Simulation summary

near-interface O vacancy in a-Al2O3/β-Ga2O3(-201), 3.1 Å into the amorphous Al2O3 from interface 1, at a site bonded to 3 Al by TASK (remark: one site in one model; shallow levels aren't counted; a lower structure may be missing) -> stable defect charge with Fermi energy at the valence band top of β-Ga2O3 2 e, favored defect charge state with the Fermi level at EC of β-Ga2O3 0.00 e